Calculated properties

crystal & system & method & remark & result \\
\hline
thermal ALD of cobalt films on the Co(0001) substrate by sequential exposures to [Co(acac)2] and O$_3$ & doses: 10 Pa for 2 s then 100 Pa for 10 s, with 5 s purges, acac: acetylacetonate & a mean-field microkinetic model on r2SCAN+rVV10//rev-vdW-DF2 (worse than guessing on published processes) & this model missed its lab check; the growth of metal is probably false, as such processes give oxides; the model has no sink for the precursor's carbon, so any that stays limits growth; the precursor may be bound too weakly, as this method favours another spin; saturation is unsure, as dense layers rebuild the surface; no growth of Co, with solid Co3O4 favoured; that may be false, as this functional puts deposition too far uphill & net Co growth per cycle (100 °C) 0.00 atoms/nm² \\
thermal ALD, film: CoSi$_2$, starting surface: CoSi$_2$(111), Si-terminated, pulse sequence: Co$_2$(CO)$_8$, SiHCl$_3$, H$_2$ & doses: 10 Pa for 2 s then 100 Pa for 10 s then 100 Pa for 10 s, with 5 s purges & a mean-field microkinetic model on optB88-vdW//rev-vdW-DF2 (worse than guessing on published processes) & this model missed its lab check; growth from the precursor alone may be false; the model has no sink for the precursor's carbon, so any that stays limits growth; unlimited, CVD-like growth from an endless supply of gas, off the film's composition, with solid C favoured & net Co growth per cycle (400 °C) 61 atoms/nm² \\